Simulation summary

low-density amorphous InGaZnO4 (5.24 g/cm³), O atom (bonded to 2 In and 2 Zn; 3.01 Å from the defect) at an O vacancy holding two H (charge 0; as two H on metals; the missing O was bonded to 1 In, 1 Ga and 1 Zn; nearest metals Ga at 1.7 Å, Zn at 1.8 Å, In at 2.7 Å, Zn at 2.8 Å and In at 3.5 Å) | DFT (r2SCAN) (remark: such values missed their lab check; a learned potential made the glass) | C_Q(¹⁷O): 3.22 MHz | electric-field-gradient (EFG) asymmetry η: 0.85